Computed values

According to r²SCAN, Sr₃GeO₅ (I4/mcm) has a field gradient Vzz (Ge) of -3.26 ×10²¹ V/m², a field gradient's asymmetry (Ge) of 0.00, a quadrupole coupling size (Ge) of 15.4 MHz and a highest NQR line (Ge) of 2.57 MHz. At the r²SCAN+rVV10 level, C₁₂H₁₂BIN₂O₃ (P-1) shows a field gradient Vzz (B) of 3.06 ×10²¹ V/m², a field gradient's asymmetry (B) of 0.31, a quadrupole coupling size (B) of 3.01 MHz, a highest NQR line (B) of 1.53 MHz, a field gradient Vzz (I) of 105 ×10²¹ V/m² and a field gradient's asymmetry (I) of 0.06. At the r²SCAN+rVV10 level, KGa₂Cl₇ (Pna2₁) shows a field gradient Vzz (K) of -0.59 ×10²¹ V/m², a field gradient's asymmetry (K) of 0.93, a quadrupole coupling size (K) of 0.864 MHz and a highest NQR line (K) of 0.491 MHz. At the r²SCAN+rVV10 level, Rb₂HfBr₂F₄ (I4/mmm) shows a field gradient Vzz (Rb) of -5.67 ×10²¹ V/m², a field gradient's asymmetry (Rb) of 0.00, a quadrupole coupling size (Rb) of 18.3 MHz, a highest NQR line (Rb) of 9.16 MHz, a field gradient Vzz (Hf) of 47.1 ×10²¹ V/m² and a field gradient's asymmetry (Hf) of 0.00. According to r²SCAN, ScAuZn (P-6m2) has a field gradient Vzz (Sc) of -0.91 ×10²¹ V/m², a field gradient's asymmetry (Sc) of 0.00, a quadrupole coupling size (Sc) of 4.83 MHz, a highest NQR line (Sc) of 1.03 MHz, a field gradient Vzz (Zn) of 11.5 ×10²¹ V/m² and a field gradient's asymmetry (Zn) of 0.00. According to r²SCAN, HfCr2 (P63/mmc) has a field gradient Vzz (Hf) of 3.19 ×10²¹ V/m², a field gradient's asymmetry (Hf) of 0.01, a quadrupole coupling size (Hf) of 260 MHz and a highest NQR line (Hf) of 55.6 MHz. At the r²SCAN level, Ra₃SrCa₂Mo₂O₁₂ (P-4m2) shows a field gradient Vzz (Sr) of -0.46 ×10²¹ V/m², a field gradient's asymmetry (Sr) of 0.00, a quadrupole coupling size (Sr) of 3.42 MHz, a highest NQR line (Sr) of 0.569 MHz, a field gradient Vzz (Ca) of 0.29 ×10²¹ V/m² and a field gradient's asymmetry (Ca) of 0.73. According to r²SCAN+U, CsGaCrF6 (Imma) has a field gradient Vzz (Cs) of 3.12 ×10²¹ V/m², a field gradient's asymmetry (Cs) of 0.23, a quadrupole coupling size (Cs) of 0.258 MHz, a highest NQR line (Cs) of 0.055 MHz, a field gradient Vzz (Ga) of 5.31 ×10²¹ V/m² and a field gradient's asymmetry (Ga) of 0.02. At the r²SCAN level, SrLa₄Al₄TiO₁₅ (Pmma) shows a field gradient Vzz (Sr) of 1.11 ×10²¹ V/m², a field gradient's asymmetry (Sr) of 0.29, a quadrupole coupling size (Sr) of 8.16 MHz, a highest NQR line (Sr) of 1.35 MHz, a field gradient Vzz (Ti) of 1.50 ×10²¹ V/m² and a field gradient's asymmetry (Ti) of 0.71. At the r²SCAN+rVV10 level, Cs2Cu2PaSe4 (C2/m) shows a field gradient Vzz (Cs) of -8.97 ×10²¹ V/m², a field gradient's asymmetry (Cs) of 0.01, a quadrupole coupling size (Cs) of 0.744 MHz, a highest NQR line (Cs) of 0.159 MHz, a field gradient Vzz (Cu) of -1.44 ×10²¹ V/m² and a field gradient's asymmetry (Cu) of 0.87. At the r²SCAN+U level, DyMnO3 (Pnma) shows a field gradient Vzz (Mn) of -0.98 ×10²¹ V/m², a field gradient's asymmetry (Mn) of 0.50, a quadrupole coupling size (Mn) of 7.83 MHz and a highest NQR line (Mn) of 2.25 MHz. According to r²SCAN+U, Sr₄Cu₂WMoO₁₂ (P4/m) has a field gradient Vzz (Sr) of -3.53 ×10²¹ V/m², a field gradient's asymmetry (Sr) of 0.05, a quadrupole coupling size (Sr) of 26.0 MHz, a highest NQR line (Sr) of 4.34 MHz, a field gradient Vzz (W) of -5.06 ×10²¹ V/m² and a field gradient's asymmetry (W) of 0.14. At the r²SCAN level, Sr₂AgBiO₆ (P2₁/c) shows a field gradient Vzz (Ag) of -2.11 ×10²¹ V/m², a field gradient's asymmetry (Ag) of 0.70, a field gradient Vzz (Sr) of 5.67 ×10²¹ V/m², a field gradient's asymmetry (Sr) of 0.83, a quadrupole coupling size (Sr) of 41.8 MHz and a highest NQR line (Sr) of 6.57 MHz. According to r²SCAN, Zr₃RuCu₂ (P-3m1) has a field gradient Vzz (Ru) of -1.51 ×10²¹ V/m², a field gradient's asymmetry (Ru) of 0.00, a quadrupole coupling size (Ru) of 16.7 MHz, a highest NQR line (Ru) of 5.02 MHz, a field gradient Vzz (Cu) of -0.10 ×10²¹ V/m² and a field gradient's asymmetry (Cu) of 0.00. At the r²SCAN level, Sr₂ZnSi (P2₁/m) shows a field gradient Vzz (Zn) of 12.5 ×10²¹ V/m², a field gradient's asymmetry (Zn) of 0.05, a quadrupole coupling size (Zn) of 36.8 MHz, a highest NQR line (Zn) of 11.0 MHz, a field gradient Vzz (Si) of -0.74 ×10²¹ V/m² and a field gradient's asymmetry (Si) of 0.13. At the r²SCAN+rVV10 level, Cs3Rb2KAs2 (P3m1) shows a field gradient Vzz (K) of -1.70 ×10²¹ V/m², a field gradient's asymmetry (K) of 0.00, a quadrupole coupling size (K) of 2.48 MHz and a highest NQR line (K) of 1.24 MHz. At the r²SCAN+rVV10 level, CsCu₂IBrCl (P2₁/m) shows a field gradient Vzz (Cs) of 2.34 ×10²¹ V/m², a field gradient's asymmetry (Cs) of 0.95, a quadrupole coupling size (Cs) of 0.194 MHz, a highest NQR line (Cs) of 0.038 MHz, a field gradient Vzz (Cu) of -2.41 ×10²¹ V/m² and a field gradient's asymmetry (Cu) of 0.83. At the r²SCAN level, Cr3GeN (P-421m) shows a field gradient Vzz (Ge) of 6.17 ×10²¹ V/m², a field gradient's asymmetry (Ge) of 0.37, a quadrupole coupling size (Ge) of 29.2 MHz, a highest NQR line (Ge) of 4.82 MHz and a field gradient Vzz (N) of -0.02 ×10²¹ V/m². At the r²SCAN level, La₂Ni₂GeSi (P-6m2) shows a field gradient Vzz (La) of -11.2 ×10²¹ V/m², a field gradient's asymmetry (La) of 0.00, a quadrupole coupling size (La) of 55.7 MHz, a highest NQR line (La) of 11.9 MHz, a field gradient Vzz (Ge) of 1.26 ×10²¹ V/m² and a field gradient's asymmetry (Ge) of 0.00. At the r²SCAN level, GdRu₄Sn₆ (I-42m) shows a field gradient Vzz (Gd) of 18.8 ×10²¹ V/m², a field gradient's asymmetry (Gd) of 0.00, a quadrupole coupling size (Gd) of 579 MHz, a highest NQR line (Gd) of 289 MHz, a field gradient Vzz (Ru) of 5.39 ×10²¹ V/m² and a field gradient's asymmetry (Ru) of 0.17. At the r²SCAN level, Hf4W2C3P3 (C2/c) shows a field gradient Vzz (W) of 3.02 ×10²¹ V/m² and a field gradient's asymmetry (W) of 0.84. At the r²SCAN level, Y₂Rh₂Cu (Immm) shows a field gradient Vzz (Y) of -5.04 ×10²¹ V/m², a field gradient's asymmetry (Y) of 0.90, a field gradient Vzz (Rh) of 14.2 ×10²¹ V/m², a field gradient's asymmetry (Rh) of 0.80, a field gradient Vzz (Cu) of 6.69 ×10²¹ V/m² and a field gradient's asymmetry (Cu) of 0.15. At the r²SCAN+U+rVV10 level, K₂AgCu₂Cl₆ (C2/m) shows a field gradient Vzz (K) of -0.66 ×10²¹ V/m², a field gradient's asymmetry (K) of 0.41, a quadrupole coupling size (K) of 0.964 MHz, a highest NQR line (K) of 0.496 MHz, a field gradient Vzz (Ag) of 0.88 ×10²¹ V/m² and a field gradient's asymmetry (Ag) of 0.98. At the r²SCAN level, Cs2In4O7 (P-31m) shows a field gradient Vzz (Cs) of -9.86 ×10²¹ V/m², a field gradient's asymmetry (Cs) of 0.00, a quadrupole coupling size (Cs) of 0.817 MHz and a highest NQR line (Cs) of 0.175 MHz. At the r²SCAN level, ZrO(SO₄) (zirconyl sulfate) (C2/c) shows a field gradient Vzz (S) of -1.72 ×10²¹ V/m², a field gradient's asymmetry (S) of 0.70, a quadrupole coupling size (S) of 2.89 MHz and a highest NQR line (S) of 1.56 MHz. According to r²SCAN, Ba₂InOsO₆ (Fm-3m) has a field gradient Vzz (Ba) of 0.148 ×10²¹ V/m², a field gradient's asymmetry (Ba) of 0.00, a quadrupole coupling size (Ba) of 0.845 MHz, a highest NQR line (Ba) of 0.423 MHz, a field gradient Vzz (In) of -0.012 ×10²¹ V/m² and a field gradient's asymmetry (In) of 0.00. At the r²SCAN level, CaCo₂Ga₂B (P4/mmm) shows a field gradient Vzz (B) of 1.82 ×10²¹ V/m², a field gradient's asymmetry (B) of 0.00, a quadrupole coupling size (B) of 1.79 MHz and a highest NQR line (B) of 0.893 MHz. According to r²SCAN, BaSrH2Cl2 (P4mm) has a field gradient Vzz (Ba) of -0.81 ×10²¹ V/m², a field gradient's asymmetry (Ba) of 0.00, a quadrupole coupling size (Ba) of 4.62 MHz, a highest NQR line (Ba) of 2.31 MHz, a field gradient Vzz (Sr) of 0.69 ×10²¹ V/m² and a field gradient's asymmetry (Sr) of 0.00. According to r²SCAN, V₂Mn₃CoGa₂ (R3m) has a field gradient Vzz (Co) of 0.75 ×10²¹ V/m², a field gradient's asymmetry (Co) of 0.00, a quadrupole coupling size (Co) of 7.60 MHz and a highest NQR line (Co) of 1.63 MHz. At the r²SCAN level, Y₃Rh₉Sn₃Si₂ (P-62m) shows a field gradient Vzz (Y) of 2.95 ×10²¹ V/m², a field gradient's asymmetry (Y) of 0.11, a field gradient Vzz (Sn) of 4.29 ×10²¹ V/m², a field gradient's asymmetry (Sn) of 0.44, a field gradient Vzz (Si) of -2.02 ×10²¹ V/m² and a field gradient's asymmetry (Si) of 0.00. According to r²SCAN, FeNi15Ge4 (P4/mmm) has a field gradient Vzz (Fe) of 1.24 ×10²¹ V/m² and a field gradient's asymmetry (Fe) of 0.00. At the r²SCAN+U level, SrYCoO4 (I4mm) shows a field gradient Vzz (Co) of 1.34 ×10²¹ V/m², a field gradient's asymmetry (Co) of 0.00, a quadrupole coupling size (Co) of 13.6 MHz and a highest NQR line (Co) of 2.91 MHz.